DFT results

| Formula | Symmetry | Theory | Remark | Result |
|---|---|---|---|---|
| GaAs(110) contacted by ZrC | - | r²SCAN | - | interface energy 0.575 J/m² |
| HfSe3(10-1) (P21/m) on top of RbTmO2(10-14) (R-3m) | - | r2SCAN+rVV10 | - | work of separation 0.519 J/m²; shortest distance across 1.94 Å; interface dipole 2.05 eV |
| Re(10-10) (P63/mmc) on top of La2O2Te(103) (I4/mmm) | - | r2SCAN+rVV10 | - | shortest distance across 2.01 Å; interface dipole 1.88 eV |
| NdS(100) (Fm-3m) on top of BN(100) (F-43m) | - | r2SCAN+rVV10 | this method failed a lab check: work of separation | work of separation 2.51 J/m² |
| Sr(111)/Al-terminated 211 MAX-type Ti2AlN(0001) stack | - | r2SCAN+rVV10 | - | work of separation 1.67 J/m²; contact angle 0 degrees; spacing 2.69 Å |
| hexagonal GaInO3(10-12) slab | #194 | r²SCAN | - | surface energy 1.42 J/m2 |
| BeSe(110) (F-43m) on top of Cs2ZrCl6(110) (Fm-3m) | - | r2SCAN+rVV10 | - | work of separation 0.292 J/m²; shortest distance across 2.29 Å; interface dipole 1.26 eV |
| PtGe2(101) (Pnnm) on top of BaO(100) (Fm-3m) | - | r2SCAN+rVV10 | this method failed a lab check: work of separation | work of separation 1.21 J/m² |
| Aea2 Si2CN4(100) on Pnma GeSe(100) | - | r2SCAN+rVV10 with HSE06 band edges | - | valence offset (film less substrate) -1.83 eV; conduction offset (film less substrate) 2.60 eV |
| film of NaInSe2(10-14) (R-3m) on Ge(110) (Fd-3m), fit 2 | - | r2SCAN+rVV10 with HSE06 band edges | - | valence offset (film less substrate) -1.90 eV; conduction offset (film less substrate) -0.788 eV |
| Au3Zn/SiO2 | - | r2SCAN with HSE06 band edges | a learned potential made the glass; doubtful | hole barrier 4.81 eV |
| ThN(111) (Fm-3m) on top of Nb2O5(001) (C2/c) | - | r2SCAN+rVV10 | - | shortest distance across 2.26 Å; interface dipole -1.39 eV |